DFT results

HSE06 at r2SCAN's lattice predicts that a substitutional boron impurity neighboring a substitutional platinum impurity in c-Si (q = -1, point group Cs) has a shortest defect bond length d_B-Si from a single-k-point calculation in the 64-site supercell of 2.000 Å.